Q: What does RPBE//rev-vdW-DF2 give for the reaction Ru(cymene)(chd)* → Ru(cyclo[CH2CHCHCHCHCH])(cymene)* + H* on Ru(10-15) precovered with 5.9 NH per nm² (1.69 nm² cell, chd: 1,3-cyclohexadiene, cymene: p-cymene) (remark: the layer rearranges into a higher form than its reference, and a lower one may exist; the search may have missed a lower arrangement of the layer)?
A: The saddle-point energy with respect to the gaseous reactant is 2.16 eV and the TS energy shift, covered minus clean surface, gas-referenced is 4.00 eV.

Q: What does rev-vdW-DF2 give for the reaction Ni(iPr-dad)2* → Ni(CH3CH(CH3)NCHCHNC(CH3)CH3)(iPr-dad)* + H* on Ni/Si-terminated NiSi(111) precovered with 2.6 H per nm² (1.54 nm² cell, iPr-dad: 1,4-diisopropyl-1,4-diazabutadiene) (remark: this method missed its lab check on clean surfaces' barriers; any barrier to entering the layer is left out)?
A: The saddle-point energy with respect to the gaseous reactant is -0.87 eV.